Computed values

1. clean m-HfO2(-111), Cl atom (bonded to Al) of intact adsorbed AlCl3, coverage 0.76 per nm²: r2SCAN ΔSCF on r2SCAN+rVV10 geometries (remark: not checked against measurements) core-level Cl 2p3/2 binding-energy shift (relative to Cl bonded to Al in gaseous AlCl3) -2.24 eV, initial-state part of the Cl 2p3/2 shift (relative to Cl bonded to Al in gaseous AlCl3) -1.28 eV, final-state (screening) part of the Cl 2p3/2 shift (relative to Cl bonded to Al in gaseous AlCl3) -0.96 eV
2. uncovered (100) face of copper, N atom (bonded to N, and to 2 Cu of the surface) of intact adsorbed N2O, coverage 0.99 per nm²: RPBE ΔSCF on r2SCAN+rVV10 geometries (remark: not checked against measurements; at best metastable, as a reacted form is lower) core-level N 1s binding-energy shift (relative to N bonded to N in gaseous N2O, after adding the adsorbate-free surface's work function) -6.58 eV
3. molybdenum disilicide (I4/mmm), F_i, most stable site, F taken from F2 gas: PBEsol on rescaled r2SCAN geometries (remark: not checked against measurements) solution energy (without zero-point energy) 2.53 eV, solution energy (with zero-point energy from r2SCAN) 2.57 eV
4. otherwise pristine 2×1-reconstructed silicon (001) surface, band of the rock of SiH2 bonded to two Ge (one mode per cell) at the reacting site before the step SiH2* → SiH* + H* (bridging neighbouring atoms of two dimers in one row (Ge and Ge)), 2.4 nm² cell: PBEsol harmonic wavenumber 372 cm-1
5. non-crystalline CaMgSi2O6, one H2O molecule: transition-state theory on r2SCAN on r2SCAN+rVV10 geometries (remark: not checked against measurements; a learned potential made the glass; may hold only below about 10^-7 Pa; for the intact gas, which may also react with the glass; uncertain by an order of magnitude or more; a real film may be far more permeable; in some cells the gas reacts beyond the saddle, or a lower path may be missing, or one of the path's saddles is unconfirmed, so the barrier may be too low) log10 of the permeability in mol/(m s Pa) (dilute gas, 25 °C, median over 5 cells) -26.5
6. the reaction SiH3CH3* → SiH2CH3* + H* on Si-terminated C54-TiSi2(111) precovered with 8.8 Si per nm², 1.36 nm² cell: optB88-vdW//rev-vdW-DF2 (remark: the same calculation in rev-vdW-DF2 missed its lab check on clean surfaces' barriers; it binds differently on the clean surface; the clean surface's value is doubtful) energy of the transition state less that on the clean surface, both relative to the gas 0.96 eV
7. Ru(0001), with a quarter layer of O in hcp hollows (2×2), C atom (in C13H17HfO; bonded to 3 C and Hf; one of 2 alike) of reacted Hf(MeCp)2Me(OMe) (split into C13H17HfO (on O) and CH3 (on Ru)), coverage 0.57 per nm²: RPBE ΔSCF on r2SCAN+rVV10 geometries (remark: its lab check passed, but had no case like this; other products may be lower) core-level C 1s binding energy (from the Fermi level, calibrated to one measured line) 284.72 eV
8. reaction SiH3CH3* → CH3* + SiH3* on Si-terminated IrSi(011) (axes b < a < c) precovered with 7.6 Si per nm², 1.57 nm² cell: optB88-vdW//rev-vdW-DF2 (remark: not checked against measurements) reaction energy (each species adsorbed separately) -0.85 eV